Computed values

Sc12Co6Ga (space group Im-3)
functional: r2SCAN meta-GGA
minimum Co–Co interatomic distance: 2.14 angstrom
first-neighbor distance r(Sc–Co): 2.48 angstrom
first-neighbor distance r(Sc–Ga): 3.15 angstrom

C8H8OS2 (space group P21)
functional: r²SCAN+rVV10
first-neighbor distance r(C–H): 1.08 angstrom
minimum C–C interatomic distance: 1.39 angstrom
first-neighbor distance r(O–S): 1.49 angstrom
first-neighbor distance r(C–S): 1.85 angstrom

Mg2Pd3Pt (space group Cmmm)
functional: r2SCAN meta-GGA
first-neighbor distance r(Mg–Pd): 2.69 angstrom
first-neighbor distance r(Pd–Pt): 2.75 angstrom

Mg2Pd2Sn (space group Immm)
functional: r2SCAN meta-GGA
first-neighbor distance r(Pd–Sn): 2.64 angstrom
first-neighbor distance r(Mg–Pd): 2.77 angstrom

Ba3Sr6Zn (space group P-3m1)
functional: r2SCAN meta-GGA
first-neighbor distance r(Sr–Zn): 3.22 angstrom
minimum Sr–Sr interatomic distance: 4.35 angstrom
first-neighbor distance r(Ba–Sr): 4.43 angstrom
minimum Ba–Ba interatomic distance: 4.44 angstrom

Y6AuS5 (space group C2/m)
functional: r2SCAN meta-GGA
first-neighbor distance r(Y–S): 2.76 angstrom
first-neighbor distance r(Y–Au): 2.83 angstrom

BaSr2In2Sb4 (space group C2/m)
functional: r²SCAN+rVV10
first-neighbor distance r(In–Sb): 2.90 angstrom
first-neighbor distance r(Sr–Sb): 3.43 angstrom
first-neighbor distance r(Ba–Sb): 3.46 angstrom

Ba2IrSbN (space group P4/mmm)
functional: r²SCAN+rVV10
first-neighbor distance r(Ir–N): 1.85 angstrom
first-neighbor distance r(Ba–N): 3.03 angstrom
first-neighbor distance r(Ba–Sb): 3.55 angstrom